r2SCAN meta-GGA gives MnIr2Ga in P4/mmm, #123 a magnetic moment of 1.00 μB/atom. evGW@r2SCAN gives ilmenite-type ZnSiO3 in R-3 a computed band gap of 7.39 eV. CHGNet 0.3.0 (machine-learned potential) predicts that Pd8TeS in P-4, #81 (-0.8% (001) biaxial strain) has an energy relative to the unstrained cell of 0.426 meV/atom and a mean in-plane stress, positive in tension of -0.609 GPa. SevenNet-l3i5 (machine-learned potential) predicts that Ta4CN in I-4m2, #119 has a lowest optical phonon at the zone centre (negative if imaginary) of 103.6 cm⁻¹.